Calculated properties

OH-terminated m-HfO<sub>2</sub>(-111) (terminal OH: 2.3 nm⁻², bridging OH: 2.3 nm⁻²), F atom (bonded to Si, and to Hf of the surface; one of 2 alike) of intact adsorbed SiF4, at a coverage of 0.76/nm² by r2SCAN ΔSCF on r2SCAN+rVV10 geometries (remark: its lab check passed, but had no case like this) -> core-level F 1s binding energy (from the vacuum level of the adsorbate-free surface, calibrated to one measured line) 690.75 eV
bare Mo(110), F atom (bonded to 3 Mo of the surface; one of 2 alike) of reacted XeF2 (split into Xe (on Mo) and 2 × F (on Mo)), coverage 0.89 per nm² by RPBE ΔSCF on r2SCAN+rVV10 geometries (remark: its lab check passed, but had no case like this; other products may be lower) -> core-level F 1s binding energy (from the Fermi level, calibrated to one measured line) 684.63 eV
bare Rh(111), F atom (bonded to Ta; one of 3 alike) of intact adsorbed TaF5, coverage 1.01 per nm² by r2SCAN ΔSCF on r2SCAN+rVV10 geometries (remark: its lab check passed, but had no case like this) -> core-level F 1s binding energy (from the Fermi level, calibrated to one measured line) 684.38 eV
hydroxylated α-Al<sub>2</sub>O<sub>3</sub>(0001) slab carrying 15.3 bridging OH groups per square nanometer of surface, F atom (bonded to Ti; accepting 2 H bonds from O; one of 2 alike) of intact adsorbed TiF4, at a coverage of 0.73/nm² by r2SCAN ΔSCF on r2SCAN+rVV10 geometries (remark: its lab check passed, but had no case like this) -> core-level F 1s binding energy (from the vacuum level of the adsorbate-free surface, calibrated to one measured line) 689.10 eV
TiN(001)/a-HfO<sub>2</sub>/TiN(001) (+5.2 O/nm²), added F atom (bonded to 2 Hf at 2.06 to 2.08 Å with an angle of 143°; 2.5 Å into the amorphous HfO2 from the electrode's outer plane) at interstitial F (2.5 Å into the amorphous HfO2 from the electrode's outer plane) in a stack by PBEsol ΔSCF on r2SCAN geometries (remark: atoms' shifts narrowly missed their lab check; one small model of the interface; the stack has a lower, rebuilt form; includes a wider rearrangement of the stack; atoms move off their sites; the oxide's binding energies are probably too high) -> core-level F 1s binding energy (from the Fermi level, calibrated to one measured line) 685.16 eV
β-Si3N4(0001) with 6.0 NH2 and 6.0 NH per nm², F atom (bonded to C; 1.7 Å above the adsorbate-free surface's top heavy atom; one of 3 alike) of intact adsorbed hexafluoroacetylacetone (enol), coverage 0.67 per nm² by HSE06 ΔSCF on r2SCAN+rVV10 geometries (remark: its lab check passed, but had no case like this; at best metastable, as a reacted form is lower) -> core-level F 1s binding energy (from the vacuum level of the adsorbate-free surface, calibrated to one measured line) 691.81 eV
amorphous SiO<sub>2</sub> surface at a coverage of 4.1 Si-CH<sub>3</sub> groups per nm², F atom (bonded to Si of the surface) of reacted hexafluorobutadiene (split into C5H3F5 (with CH3 from the slab, with no bond to the surface) and F (on Si)), at a coverage of 0.69/nm² by r2SCAN ΔSCF on r2SCAN+rVV10 geometries (remark: its lab check passed, but had no case like this; one small patch, and a learned potential made the glass; other products may be lower) -> core-level F 1s binding energy (from the vacuum level of the adsorbate-free surface, calibrated to one measured line) 692.35 eV
pristine TiN (100) facet, F atom (bonded to B) of intact adsorbed BF3, at a coverage of 0.86/nm² by RPBE ΔSCF on r2SCAN+rVV10 geometries (remark: its lab check passed, but had no case like this) -> core-level F 1s binding energy (from the Fermi level, calibrated to one measured line) 686.82 eV
uncovered (111) face of copper, F atom (bonded to 3 Cu of the surface) of reacted GeF4 (split into F3Ge (on Cu) and F (on Cu)), at a coverage of 1.14/nm² by PBEsol ΔSCF on r2SCAN+rVV10 geometries (remark: its lab check passed, but had no case like this; other products may be lower) -> core-level F 1s binding energy (from the Fermi level, calibrated to one measured line) 683.16 eV
SiO<sub>2</sub> on a 4H-SiC(11-20) substrate, added F atom (bonded to 1 Si at 1.59 Å; 0.5 Å into the amorphous SiO2 from the interface) at a Si dangling bond (backed by three C) with added F (charge 0; 0.2 Å into the 4H-SiC from the interface) in a stack by HSE06 ΔSCF (remark: atoms' shifts narrowly missed their lab check; one small model of the interface) -> core-level F 1s binding energy (from the valence band maximum of 4H-SiC, calibrated to one measured line) 683.94 eV
gaseous trifluoroacetic acid (CF3COOH), F atom (bonded to C; one of 3 alike), isolated gas-phase molecule by HSE06 ΔSCF on r2SCAN+rVV10 geometries -> core-level F 1s binding energy (from the vacuum level, calibrated to one measured line) 694.62 eV, core-level F 1s binding-energy shift (relative to F bonded to H in gaseous HF) 0.31 eV
Ir(111), with a quarter layer of O in fcc hollows (2×2), F atom (bonded to Ir of the surface; F-surface Ir 2.00 Å; one of 2 alike) of reacted NF3 (split into NO (with O from the slab, with no bond to the surface) and 3 × F (on Ir)), coverage 0.98 per nm² by r2SCAN ΔSCF on r2SCAN+rVV10 geometries (remark: its lab check passed, but had no case like this; other products may be lower) -> core-level F 1s binding energy (from the Fermi level, calibrated to one measured line) 682.32 eV
gaseous sulfur tetrafluoride (SF4), F atom (bonded to S; F-S 1.66 Å; one of 2 alike), isolated molecule by RPBE ΔSCF on r2SCAN+rVV10 geometries -> core-level F 1s binding energy (from the vacuum level, calibrated to one measured line) 692.62 eV, core-level F 1s binding-energy shift (relative to F bonded to H in gaseous HF) -1.69 eV
uncovered (110) face of tungsten, F atom (in C4F3; bonded to C; one of 3 alike) of reacted hexafluorobutadiene (split into 3 × F (on W) and C4F3 (on W)), at a coverage of 0.88/nm² by r2SCAN ΔSCF on r2SCAN+rVV10 geometries (remark: its lab check passed, but had no case like this; other products may be lower) -> core-level F 1s binding energy (from the Fermi level, calibrated to one measured line) 685.58 eV
clean (100) facet of the cubic polymorph of TaN (distorted structure), F atom (in CF2; bonded to C; one of 2 alike) of reacted CF4 (split into CF2 (on Ta) and 2 × F (on Ta)), at a coverage of 0.65/nm² by r2SCAN ΔSCF on r2SCAN+rVV10 geometries (remark: its lab check passed, but had no case like this; the thin slab distorts; the surface is metastable, as it has a lower form; the slab is probably too thin, so it may be 0.4 eV off; other products may be lower) -> core-level F 1s binding energy (from the Fermi level, calibrated to one measured line) 686.73 eV
bare monoclinic ZrO2(-111), F atom (in C4F4; bonded to C; F-C 1.35 Å; one of 2 alike) of reacted hexafluorobutadiene (split into C4F4 (on O and Zr) and 2 × F (on Zr)), coverage 0.75 per nm² by r2SCAN ΔSCF on r2SCAN+rVV10 geometries (remark: its lab check passed, but had no case like this; other products may be lower) -> core-level F 1s binding energy (from the vacuum level of the adsorbate-free surface, calibrated to one measured line) 692.08 eV
bare Si(100), with buckled dimers (p(2×2)), F atom (in BF2; bonded to B; one of 2 alike) of reacted BF3 (split into BF2 (on Si) and F (on Si)), coverage 0.85 per nm² by r2SCAN ΔSCF on r2SCAN+rVV10 geometries (remark: its lab check passed, but had no case like this; other products may be lower) -> core-level F 1s binding energy (from the vacuum level of the adsorbate-free surface, calibrated to one measured line) 691.91 eV
fluorinated wurtzite ZnO(0001), with 5.6 bridging F per nm², surface F atom (bonded to 3 Zn; level with the surface's top heavy atom; one of 6 alike) by PBEsol ΔSCF on r2SCAN+rVV10 geometries (remark: its lab check passed, but had no case like this; the slab has an unscreened polarization field) -> core-level F 1s binding energy (from the vacuum level, calibrated to one measured line) 689.44 eV
uncovered (111) face of aluminum, F atom (in F5W; bonded to W, and to Al of the surface; one of 2 alike) of reacted WF6 (split into F5W (on Al) and F (on Al)), at a coverage of 0.91/nm² by PBEsol ΔSCF on r2SCAN+rVV10 geometries (remark: its lab check passed, but had no case like this; other products may be lower) -> core-level F 1s binding energy (from the Fermi level, calibrated to one measured line) 684.86 eV
pristine NiAl (110) facet, F atom (bonded to Al of the surface) of reacted SF4 (split into S (on Al and Ni), 2 × F (on Al and Ni) and 2 × F (on Al)), at a coverage of 1.08/nm² by PBEsol ΔSCF on r2SCAN+rVV10 geometries (remark: its lab check passed, but had no case like this; other products may be lower) -> core-level F 1s binding energy (from the Fermi level, calibrated to one measured line) 684.14 eV
fluorinated MgO(111), with 13.1 bridging F per nm², surface F atom (bonded to 3 Mg; level with the surface's top heavy atom; one of 12 alike) by r2SCAN ΔSCF on r2SCAN+rVV10 geometries (remark: its lab check passed, but had no case like this) -> core-level F 1s binding energy (from the vacuum level, calibrated to one measured line) 692.20 eV
pristine am-InGaZnO<sub>4</sub> surface, F atom (in a molecule with no bond to the surface; bonded to Cl; 0.4 Å above the adsorbate-free surface's top heavy atom) of intact adsorbed ClF3, at a coverage of 0.86/nm² by r2SCAN ΔSCF on r2SCAN+rVV10 geometries (remark: its lab check passed, but had no case like this; one small patch, and a learned potential made the glass; partly dissociated, with a bond stretched by over 18%; at best metastable, as a reacted form is lower; less sure, as electrons probably drifted into a level that the hole pulls down) -> core-level F 1s binding energy (from the vacuum level of the adsorbate-free surface, calibrated to one measured line) 691.43 eV
uncovered (0001) face of ruthenium, F atom (bonded to C; one of 3 alike) of intact adsorbed CF3COOH, at a coverage of 0.99/nm² by r2SCAN ΔSCF on r2SCAN+rVV10 geometries (remark: its lab check passed, but had no case like this) -> core-level F 1s binding energy (from the Fermi level, calibrated to one measured line) 687.08 eV
pristine (001) facet of C54-type TiSi<sub>2</sub>, F atom (bonded to C; F-C 1.30 Å) of intact adsorbed hexafluorobutadiene, at a coverage of 0.64/nm² by RPBE ΔSCF on r2SCAN+rVV10 geometries (remark: its lab check passed, but had no case like this; the thin slab distorts; the surface is metastable, as it has a lower form; at best metastable, as a reacted form is lower; a charge-transfer final state, so the main line may lie higher) -> core-level F 1s binding energy (from the Fermi level, calibrated to one measured line) 688.94 eV
gaseous tetrakis(trifluorophosphine)platinum (Pt(PF3)4), F atom (bonded to P; one of 12 alike), isolated gas-phase molecule by r2SCAN ΔSCF on r2SCAN+rVV10 geometries (remark: its lab check passed, but lacked some of these elements) -> core-level F 1s binding energy (from the vacuum level, calibrated to one measured line) 693.89 eV, core-level F 1s binding-energy shift (relative to F bonded to H in gaseous HF) -0.42 eV, initial-state part of the F 1s shift (relative to F bonded to H in gaseous HF) 1.73 eV, final-state (screening) part of the F 1s shift (relative to F bonded to H in gaseous HF) -2.15 eV
uncovered (0001) face of cobalt, F atom (bonded to Mo; F-Mo 1.86 Å) of intact adsorbed MoF6, at a coverage of 1.19/nm² by PBEsol ΔSCF on r2SCAN+rVV10 geometries (remark: its lab check passed, but had no case like this; at best metastable, as a reacted form is lower; a charge-transfer final state, so the main line may lie higher) -> core-level F 1s binding energy (from the Fermi level, calibrated to one measured line) 683.51 eV
pristine RuAl (110) facet, F atom (bonded to Al and Ru of the surface) of reacted SF4 (split into FS (on Ru), F (on Al) and 2 × F (on Al and Ru)), at a coverage of 1.00/nm² by r2SCAN ΔSCF on r2SCAN+rVV10 geometries (remark: its lab check passed, but had no case like this; other products may be lower) -> core-level F 1s binding energy (from the Fermi level, calibrated to one measured line) 684.16 eV
gaseous hexafluoroacetylacetone (enol) (Hhfac), F atom (bonded to C; F-C 1.35 Å; one of 3 alike), isolated molecule by HSE06 ΔSCF on r2SCAN+rVV10 geometries -> core-level F 1s binding energy (from the vacuum level, calibrated to one measured line) 694.48 eV, core-level F 1s binding-energy shift (relative to F bonded to H in gaseous HF) 0.17 eV